DFT results

formula; space group; functional; result
orthorhombic Tl3TiF6; #71; r²SCAN+U; density 6.57 g/cm³
orthorhombic La3Y3Au4; #38; r2SCAN; volume 27.5 Å³/atom
monoclinic BaCu2MnCl8; #12; r²SCAN+U+rVV10 shifted to the HSE06 gap; "refractive index at 589 nm (at 35° from a) 1.28; refractive index at 589 nm (along b) 1.56; refractive index at 589 nm (at 33° from c) 1.89"
tetragonal VNi9Si2; #123; r²SCAN+SOC; "orbital moments (spins along c, V) -0.005 μB; orbital moments (spins along a, V) -0.002 μB"
monoclinic Sc2SiC; #15; r2SCAN; states at the Fermi level 0.11 per eV per atom
monoclinic Sc6ZnAl3; #11; r2SCAN; elastic constant (C46) 24.2 GPa
hexagonal MnAlCm3S7; #173; r2SCAN; "electron density of states mass 8.5 m_e; effective density of conduction states at 300 K 6.3e+20 per cm³; distance to the next conduction band of its spin 0.00 eV; hole mass 5.2 m_e; hole density of states mass 5.6 m_e; effective density of valence states at 300 K 3.4e+20 per cm³"
trigonal EuPdTeO6; #149; r2SCAN; "nearest neighbours (Te–O) 1.94 Å; nearest neighbours (Pd–O) 2.05 Å; nearest neighbours (Eu–O) 2.41 Å"
monoclinic ZrTiCr2Fe2; #8; r2SCAN; volume 14.3 Å³/atom
tetragonal Ca2Sc4P3O2; #139; r2SCAN; resistivity times mean free path along worst axis 217 ×10⁻¹⁶ Ω m²
monoclinic KYI4; #12; r²SCAN+rVV10; "field gradient Vzz (K) -1.25 ×10²¹ V/m²; field gradient's asymmetry (K) 0.49; quadrupole coupling size (K) 1.82 MHz; highest NQR line (K) 0.948 MHz; field gradient Vzz (Y) -5.74 ×10²¹ V/m²; field gradient's asymmetry (Y) 0.31"
hexagonal Ba7Br2Cl12; #174; r²SCAN+rVV10; "elastic constant (C11) 55.8 GPa; elastic constant (C12) 31.2 GPa; elastic constant (C13) 24.1 GPa; elastic constant (C33) 47.7 GPa; elastic constant (C44) 13.3 GPa"
tetragonal Y2GaSi2; #127; r2SCAN; "reflectance (450 nm) 51 %; reflectance (550 nm) 56 %; reflectance (633 nm) 54 %; reflectance (650 nm) 54 %"
tetragonal TmZnSn2; #129; r2SCAN; volume 22.5 Å³/atom
Rh5PdAl4; P4/mmm; r2SCAN; "interband ε2 (3 eV) 12; interband ε2 (5 eV) 5.1"
monoclinic C7H6CoN4; #15; r²SCAN+rVV10; "field gradient Vzz (Co) 3.03 ×10²¹ V/m²; field gradient's asymmetry (Co) 0.79; quadrupole coupling size (Co) 30.8 MHz; highest NQR line (Co) 6.15 MHz"
trigonal Mg4Pd2Ag3; #164; r2SCAN; "colour CIELAB (L*) 91; colour CIELAB (a*) 2; colour CIELAB (b*) 30; colour CIELAB (C*) 30"
rhombohedral LaRh3; #166; r2SCAN; "width of hyperbolic range 0.00 eV; mean interband ε2 from 800 to 2500 nm 54"
monoclinic Fr3YF7; #8; r2SCAN; "nearest neighbours (F–F) 1.94 Å; nearest neighbours (Y–F) 2.16 Å; nearest neighbours (Fr–F) 2.98 Å"
hexagonal ScAu2Ga; #194; r2SCAN; "unscreened plasma energy of free electrons 4.41 eV; least unscreened plasma energy over polarisations 3.22 eV; lowest plasmon 12.21 eV; sunlight absorbed by an opaque piece 44 %; daylight through a 10 nm film 31 %; width of hyperbolic range 0.00 eV"
tetragonal ScV2; #139; r2SCAN; states at the Fermi level 1.27 per eV per atom
orthorhombic TlSn2SbO8; #65; r2SCAN; volume 12.5 Å³/atom
FeCo4Ni7; P-1; r2SCAN; "nearest neighbours (Co–Co) 2.43 Å; nearest neighbours (Co–Ni) 2.43 Å; nearest neighbours (Ni–Ni) 2.44 Å; nearest neighbours (Fe–Ni) 2.46 Å"
monoclinic ZnIn2SeS3; #10; r²SCAN+rVV10; "mean Bader basin volume (Zn) 14.0 Å³; mean Bader basin volume (In) 17.2 Å³; mean Bader basin volume (Se) 33.3 Å³; mean Bader basin volume (S) 28.2 Å³"